GaP [#186], Holt IDB on the (10-10) plane, with a lateral rigid-body shift off the ideal structure, periodically repeated every 30 Å / HSE06 on r2SCAN geometries (remark: not checked against measurements) / theoretical band gap narrowing: 0.424 eV / valence band edge relative to the perfect crystal's: 0.285 eV / conduction band edge relative to the perfect crystal's: -0.139 eV / theoretical band gap without the fault: 2.176 eV